First-principles data

Ge2Si3Se5 [C222] was studied in r2SCAN+rVV10, where its heat of formation equals -0.34 eV per atom.

Within r²SCAN, Hf2V5Ni3 [P2_1/m] is found to have a heat of formation of -0.23 eV per atom.

MnTaNb2S6 [C222_1] was studied in r2SCAN+rVV10, where its heat of formation equals -1.29 eV per atom.

Mg2AuF6 [P4_2/mnm] was studied in r²SCAN, where its heat of formation equals -2.79 eV per atom.